Simulation summary

monoclinic Pt4S5Se3 (space group #6) was studied in r2SCAN+D3(BJ), where its a equals 6.259 Å, its lattice parameter b equals 3.613 Å, its c-axis length equals 10.39 Å, its theoretical density equals 8.320 g/cc, its avg. NN distance r_NN equals 2.415 Å and its conventional-cell β equals 90.16 degrees. tetragonal MgRhCu2 (space group #123) was studied in rMS-RPBEl, where its D(E) averaged from about 0.4 eV below to about 0.4 eV above E_F equals 0.523 states/eV per atom. tetragonal BaPt2BAs (space group #107) was studied in r2SCAN+D3(BJ), where its D(E) averaged from about 0.2 eV below to about 0.2 eV above E_F equals 0.534 states/eV per atom. Mg2InN (space group R-3m) was studied in HSE06, where its mean atomic volume equals 17.1 Å^3/atom. Within r²SCAN, orthorhombic CdZn3SeS3 (space group #38) is found to have an enthalpy of formation of -0.88 eV per atom. monoclinic Ga3AlPSb3 (space group #8) (biaxial ε_∥ = -2%, (010) plane) was studied in r²SCAN, where its energy relative to the unstrained structure equals 8.975 meV/atom and its direction-averaged in-plane stress σ_ip (positive for tension) equals -2.743 GPa. Within HSE06, tetragonal Rb2YbCl4 (space group #139) is found to have a mean atomic volume of 34.9 Å^3/atom. Within PET-MAD-S 1.6 (machine-learned potential), cubic MgScPtAu (space group #216) is found to have a lowest Γ-point phonon frequency excluding acoustic modes (imaginary reported as negative) of 59.75 cm⁻¹.